Calculated properties

r²SCAN run on CoSe2, (100) film, about 9 Å thick finished: calculated band-gap energy = 0.0 eV
r2SCAN+SOC run on Au6Ba2Ge3 (space group P-62m), (10-10) surface, 20.5 Å film finished: calculated band-gap energy = 0.0 eV
GGA-PBEsol run on AlNi3Ta2 (space group P6_3/mmc) finished: calculated band-gap energy = 0.0 eV
HISS+SOC run on ordered Cs0.5Rb0.5HCl2 (space group I422), (100) surface, 3.6 Å film finished: calculated band-gap energy = 6.9 eV
PBEsol+DMFT run on YCo2P2 (space group P4/nmm), (100) surface, 3.9 Å film finished: calculated band-gap energy = 0.0 eV
HISS run on NiO3Tl (space group Pnma) finished: calculated band-gap energy = 0.0 eV
HSE03 run on Mo2V7W2 (space group C2/m), (100) surface, 16.2 Å film finished: calculated band-gap energy = 0.0 eV
sX-LDA run on ORb2 (space group R-3m) finished: calculated band-gap energy = 0.9 eV
r²SCAN run on ClCuIn2Se3 (space group Cm), (010) surface, 4.1 Å film finished: calculated band-gap energy = 1.0 eV
GGA-PBEsol run on F2Fe, (001) slab, about 10 Å thick, with Br for the outermost F finished: calculated band-gap energy = 0.3 eV
GGA-PBEsol run on AuRbS2 (space group P4/mbm), (100) surface, 15.3 Å film finished: calculated band-gap energy = 0.9 eV
HISS run on ordered Ga0.4Al0.6As0.8Sb0.2 (space group Imm2), (010) surface, 4.1 Å film finished: calculated band-gap energy = 2.1 eV
HSE run on Ca3Cu2O5 (space group Immm) finished: calculated band-gap energy = 0.0 eV
HSE run on BaF6Pb (space group R-3), (11-20) surface, 7.4 Å film finished: calculated band-gap energy = 5.8 eV
mBEEF run on CaO3Zr, (010) slab, about 10 Å thick (on the ordered crystal's own axes), with Mg for the outermost Ca finished: calculated band-gap energy = 3.1 eV
r²SCAN run on GaRhTiV (space group F-43m), (110) surface, 6.5 Å film finished: calculated band-gap energy = 0.0 eV
HSE run on Ge6TaZr2 (space group C222), (001) surface, 20.8 Å film finished: calculated band-gap energy = 0.0 eV
HSE12 run on LaYSbO2 (space group I4mm), (100) surface, 5.9 Å film finished: calculated band-gap energy = 0.0 eV
HSE run on Al5P4As (space group Cm), (010) surface, 3.9 Å film finished: calculated band-gap energy = 3.0 eV
HSE run on AgPdZr (space group P6_3/mmc), (11-20) surface, 7.1 Å film finished: calculated band-gap energy = 0.0 eV
HSE run on Zr4N5 (space group I4/m), (100) surface, 14.4 Å film finished: calculated band-gap energy = 0.0 eV
HSEsol run on K3Na3Bi2 (space group P3m1) finished: calculated band-gap energy = 0.3 eV
HSE run on Al2BIr6, (111) slab, about 9 Å thick (on the ordered crystal's own axes), with In for the outermost Al finished: calculated band-gap energy = 0.0 eV
HSEsol run on As3Ga8N2PSb2 (space group C2) finished: calculated band-gap energy = 1.1 eV